Simulation summary

Q: What does r2SCAN+rVV10 give for a CFe₂Sc₂Sn₂(010) slab (C2/m) (film thickness 8.4 Å)?
A: The density of states within about 0.2 eV of the Fermi energy is 0.454 states/eV per atom, the spin polarisation near the Fermi level is -7.27 % and the highest spin magnetic moment among all atomic sites is 2.662 Bohr magnetons.